First-principles data

| formula | symmetry | system | method | remark | result |
|---|---|---|---|---|---|
| hexagonal boron nitride | - | C_N-Mg_B pair | HSE06 | C_N–Mg_B(-2) has rearranged away from the named sites | complex binding energy for Fermi energy at mid-gap (positive means attraction) 0.43 eV; complex binding energy for Fermi energy at the conduction band edge (positive means attraction) 0.43 eV |
| monoclinic zirconium oxide | P21/c | Al_Zr-C_O pair | HSE06 | - | complex binding energy for Al_Zr′ + C_O^••• -> (Al_Zr-C_O)^•• (positive means attraction) 2.67 eV; complex binding energy for Al_Zr′ + C_O^•• -> (Al_Zr-C_O)^• (positive means attraction) 2.41 eV; complex binding energy for Al_Zr′ + C_O′′ -> (Al_Zr-C_O)′′′ (positive means attraction) -0.33 eV |